Calculated properties

At the HSE06-D3(BJ)//r²SCAN+rVV10 level, the ligand transfer F* + BI3 → I* + BFI2, which hands I to a top Zn atom (originally bonded to 4 F and 1 O) on F-terminated wurtzite ZnO(10-10) with 11.9 F/nm² (1.34 nm² slab cell) (remark: not checked against measurements; the product has a lower form; the surface is metastable, as it has a lower form) shows a reaction energy ΔE = E(separated products) − E(separated reactants) of -0.79 eV and a product desorption energy of 0.83 eV.